DFT results

Crystal  Case  Functional  Remark  Result
(0001) surface of α-Al2O3, hydroxylated with 15.3 bridging OH per nm²  reaction O-Si(SiCl3)Cl2* + H2O → O-Si(SiCl3)Cl(OH)* + HCl (co-reactant's ligand exchange; following O-H* + Si2Cl6 → O-Si(SiCl3)Cl2* + HCl; the grafted Si is bonded to one O and two OH of the surface; SiCl3 = trichlorosilyl), slab area 1.37 nm² per cell  rev-vdW-DF2//r2SCAN+rVV10  not checked against measurements  pre-reaction adsorption energy (negative = energetically favorable) -0.74 eV; reaction energy from separated reactants to separated products -0.04 eV; reaction energy ΔE at the best site sampled, with reactants and products at infinite separation -0.15 eV; E(adsorbed products before desorption) − E(separated reactants) -0.47 eV; desorption energy of the gas-phase product 0.43 eV
α-cristobalite SiO2(101) with 4.9 single silanols per nm²  reaction O-Co(C5H5)* + iPrOH → O-Co(OiPr)* + CpH (co-reactant's ligand exchange; following O-H* + CoCp2 → O-Co(C5H5)* + CpH; the grafted Co is bonded to one O and one OH of the surface), 1.63 nm² cell  ωB97M-V//r2SCAN+rVV10  not checked against measurements; the reference surface isn't in its lowest form; the reference surface relaxed to a lower form  ΔE_ads before reaction (negative if bound) -0.98 eV
(0001) face of β-Si3N4 bearing 6.0 NH2 and 6.0 NH per 100 Å²  reaction N-H* + Si(OMe)4 → N-Si(OMe)3* + MeOH (first ligand exchange), slab area 1.50 nm² per cell  r2SCAN+rVV10  not checked against measurements  pre-reaction adsorption energy (negative = energetically favorable) -0.70 eV; reaction energy from separated reactants to separated products -0.08 eV; reaction energy ΔE at the best site sampled, with reactants and products at infinite separation -0.14 eV; E(adsorbed products before desorption) − E(separated reactants) -0.33 eV; desorption energy of the gas-phase product 0.25 eV
Mo(110), with half a layer of O in threefold hollows (2×1)  reaction Si2Cl6 → SiCl3* + SiCl3* (dissociative adsorption; SiCl3 = trichlorosilyl), 1.12 nm² cell  RPBE//r2SCAN+rVV10  not checked against measurements  ΔE_ads before reaction (negative if bound) 0.56 eV; ΔE_rxn from the separated reactants to the product, at the most favourable site found -0.15 eV
NH2/H-terminated AlN(10-10), with one NH2 per surface Al and one H per surface N  reaction N-H* + AlHMe2 → N-AlMe2* + H2 (first ligand exchange), periodic surface cell, 0.93 nm²  r2SCAN+rVV10  not checked against measurements  ΔE_ads before reaction (negative if bound) -1.73 eV; reaction energy from separated reactants to separated products -2.08 eV; overall reaction energy at the best site found, separated reactants to separated products -2.38 eV; energy of reaction from isolated reactants to adsorbed products, before any product desorbs -0.97 eV
otherwise H-covered Si(110)  reaction C2H4(g) → C2H4* (addition to dangling bonds; one C atom bonds to each site) at two top atoms that face each other across a trough (bare Ge and bare Ge), 1.25 nm² cell  RPBE//r2SCAN+rVV10  not checked against measurements  ΔE_ads before reaction (negative if bound) 0.17 eV; product energy referenced to the separated reactants -1.49 eV
dimer-reconstructed Si(100)-(2×1) surface with each dimer atom capped by one Cl  etch step (*Ge)2(*SiCl)SiCl + Cl(g) → (*Ge)(*SiCl)SiCl2 + *Ge• (Cl• breaking the Si-Ge back bond, from the Si side; Ge in place of two of the site's Si neighbours), 1.18 nm^2 surface supercell  HSE06-D3(BJ)//r2SCAN+rVV10 with a ωB97M-V cluster correction  not checked against measurements; without the halogen atom's spin-orbit coupling  adsorption energy of the reactant in the initial state, negative when bound -0.12 eV
bare Ge(111), with adatoms and rest atoms (2×2)  etch step XeF2(g) → 2 F (each on 1 Ge) + Xe (near the surface, with no covalent bond to it) (XeF2 breaking its Xe-F bond), 1.66 nm² cell  HSE06-D3(BJ)//r2SCAN+rVV10  not checked against measurements  energy of adsorption before reaction (negative = favourable) -0.39 eV; relative energy of the product (separated reactants = 0) -5.42 eV
hydroxylated bixbyite In2O3(111), OH_br density = 3.4 nm⁻² (br = bridging)  reaction O-H* + InMe2(dmp) → O-InMe(dmp)* + CH4 (first ligand exchange; dmp = 3-dimethylaminopropyl), periodic surface cell, 1.78 nm²  rev-vdW-DF2//r2SCAN+rVV10  not checked against measurements; a bond of the adsorbed molecule has already changed  ΔE_ads before reaction (negative if bound) -1.20 eV
bare GaAs(110)  etch step *Ga + *AsH2 + HBr(g) → *Ga-Br + AsH3(g) (HBr turning AsH2 into AsH3; once the site has reacted with 2 HBr), 1.35 nm² cell  RPBE//r2SCAN+rVV10  not checked against measurements  energy of adsorption before reaction (negative = favourable) -0.07 eV; reaction energy from separated reactants to separated products -0.27 eV; energy of the separated products relative to the separated reactants for the best site found -0.61 eV; ΔE_rxn from isolated reactants to adsorbed products (before desorption) -0.55 eV
am-HfO2 with 6.7 F per nm² of surface  ligand transfer F* + SiCl(CH3)3 → Cl* + SiF(CH3)3, which hands Cl to a top Hf atom (originally bonded to 5 F and 1 O), 1.19 nm^2 surface supercell  RPBE//r2SCAN+rVV10  not checked against measurements; one patch of a glass that a learned potential made; the surface is metastable, as it has a lower form  adsorption energy of the reactant in the initial state, negative when bound 0.05 eV; reaction energy from the separated reactants to the separated products -0.04 eV; energy of reaction from the isolated reactants to the adsorbed products, without desorption 0.20 eV; product desorption energy -0.24 eV
hydroxylated bixbyite Y2O3(111), OH_br density = 3.1 nm⁻² (br = bridging)  reaction O-Y(MeCp)2* + H2O → O-Y(MeCp)(OH)* + MeCpH (co-reactant's ligand exchange; following O-H* + Y(MeCp)3 → O-Y(MeCp)2* + MeCpH; the grafted Y is bonded to one O and one OH of the surface), periodic surface cell, 1.94 nm²  ωB97M-V//r2SCAN+rVV10  not checked against measurements  ΔE_ads before reaction (negative if bound) -1.03 eV; reaction energy from separated reactants to separated products 0.45 eV; overall reaction energy at the best site found, separated reactants to separated products -0.52 eV; energy of reaction from isolated reactants to adsorbed products, before any product desorbs -0.22 eV; desorption energy of the gaseous product 0.67 eV
m-ZrO2(-111) fluorinated to 18.0 F per nm²  ligand transfer F* + AlCl(CH3)2 → Cl* + AlF(CH3)2, which hands Cl to a top Zr atom (originally bonded to 5 F and 3 O; already with 1 Cl in place of as many F), 1.33 nm^2 surface supercell  rev-vdW-DF2//r2SCAN+rVV10  not checked against measurements; the starting surface has a lower form; the surface is metastable, as it has a lower form  adsorption energy of the reactant in the initial state, negative when bound -1.22 eV; energy of reaction from the isolated reactants to the adsorbed products, without desorption -0.68 eV
clean GaP(001) (2×4) surface reconstructed with mixed dimers  reaction PH2C(CH3)3(g) → PHC(CH3)3* + H* (dissociative adsorption; PHC(CH3)3 goes to the Ga atom and H to the P atom) at the two atoms of one dimer (bare Ga and bare P), slab area 2.36 nm² per cell  RPBE//r2SCAN+rVV10  not checked against measurements  pre-reaction adsorption energy (negative = energetically favorable) -0.37 eV; final-state energy referenced to the separated reactants -0.31 eV
hydrogen-terminated GaN(000-1) surface  reaction AlCl3(g) + H* → AlCl2* + HCl(g) (exchange with a surface group; the molecule's Cl atom bonds to the surface group's H atom, and the rest of the molecule stays on the surface) at a surface N atom, 0.75 ML H coverage, 1.05 nm² surface cell  r2SCAN+rVV10  not checked against measurements  ΔE_ads before reaction (negative if bound) -3.53 eV; reaction energy from separated reactants to separated products -0.49 eV
(110) MgF2 surface  ligand transfer F* + SnCl4 → Cl* + SnFCl3, which hands Cl to a top Mg atom (originally bonded to 5 F), 1.58 nm^2 surface supercell  RPBE//r2SCAN+rVV10  not checked against measurements  adsorption energy of the reactant in the initial state, negative when bound 0.29 eV; energy of reaction from the isolated reactants to the adsorbed products, without desorption 1.03 eV; energy of the separated products relative to the separated reactants, in the most stable surface configuration found 1.41 eV
(110) NiF2 surface  ligand transfer F* + AlCl(CH3)2 → Cl* + AlF(CH3)2, which hands Cl to a top Ni atom (originally bonded to 5 F), 1.20 nm^2 surface supercell  ωB97M-V//r2SCAN+rVV10  not checked against measurements  adsorption energy of the reactant in the initial state, negative when bound -2.21 eV
β-ZrF4(100) plus one ZrF4 formula unit  ligand transfer F* + AlCl(CH3)2 → CH3* + AlFCl(CH3), which hands CH3 to the added Zr atom (originally bonded to 6 F), 1.54 nm^2 surface supercell  HSE06-D3(BJ)//r2SCAN+rVV10  not checked against measurements  adsorption energy of the reactant in the initial state, negative when bound -1.58 eV; energy of the separated products relative to the separated reactants, in the most stable surface configuration found 0.37 eV
hydroxylated rutile SnO2(110), with 4.7 terminal OH and 4.7 bridging OH per nm²  reaction O-SnBr3* + H2O → O-SnBr2(OH)* + HBr (co-reactant's ligand exchange; following O-H* + SnBr4 → O-SnBr3* + HBr; the grafted Sn is bonded to one O and one OH of the surface), 1.29 nm² cell  RPBE//r2SCAN+rVV10  not checked against measurements; sensitive to the slab's thickness  ΔE_ads before reaction (negative if bound) -0.19 eV; reaction energy from separated reactants to separated products 0.46 eV; energy of reaction from isolated reactants to adsorbed products, before any product desorbs 0.50 eV; desorption energy of the gaseous product -0.04 eV
Cl-passivated Ge(001)-(2×1)  reaction BH3(g) + Cl* → BH2* + HCl(g) (exchange with a surface group; the two bonds swap partners) at a surface Sn atom next to Ge, periodic surface cell, 2.56 nm²  rev-vdW-DF2//r2SCAN+rVV10  not checked against measurements  ΔE_ads before reaction (negative if bound) -0.45 eV; reaction energy from separated reactants to separated products 0.15 eV
(10-10) LaCl3 surface  ligand transfer Cl* + Hacac → acac* + HCl, which hands acac to a top La atom (originally bonded to 8 Cl), 1.96 nm^2 surface supercell  ωB97M-V//r2SCAN+rVV10  not checked against measurements  adsorption energy of the reactant in the initial state, negative when bound -1.48 eV; reaction energy from the separated reactants to the separated products -0.28 eV; energy of reaction from the isolated reactants to the adsorbed products, without desorption -0.56 eV; product desorption energy 0.27 eV
otherwise H-covered diamond(110)  reaction C2H4(g) → C2H4* (addition to dangling bonds; one C atom bonds to each site) at two top atoms that face each other across a trough (bare C and bare C), 1.07 nm² cell  ωB97M-V//r2SCAN+rVV10  not checked against measurements  ΔE_ads before reaction (negative if bound) -0.22 eV; product energy referenced to the separated reactants -4.14 eV
otherwise uncovered (110) surface of InAs  reaction PH3(g) + Cl* → PH2* + HCl(g) (exchange with a surface group; the molecule's H atom bonds to the surface group's Cl atom, and the rest of the molecule stays on the surface) at a surface In atom, H bonded to a neighbouring As, A = 1.57 nm² per cell  ωB97M-V//r2SCAN+rVV10  not checked against measurements  ΔE_ads before reaction (negative if bound) -0.91 eV; reaction energy from separated reactants to separated products 1.07 eV
clean (2×2)-reconstructed InN(0001) with indium adatoms  reaction GeH4(g) → GeH3* + H* (dissociative adsorption; GeH3 goes to the In rest atom and H to the In adatom) at an adatom and the nearest rest atom (bare In and bare In), periodic surface cell, 1.30 nm²  RPBE//r2SCAN+rVV10  not checked against measurements; its electronic state is in doubt; the path was followed in a higher electronic state; the surface has already gained unpaired spins  ΔE_ads before reaction (negative if bound) 0.09 eV